Formula & Space group & Functional & Effective valence band density of states (300 K) [cm⁻³] & Separation of the two highest valence bands in the VBM spin channel [eV] & Energy distance to the opposite-spin VBM [eV] \\
\hline
Cs$_{2}$TiF$_{7}$ & No. 15 & r2SCAN & 1.1e+21 & 0.00 & 0.18 \\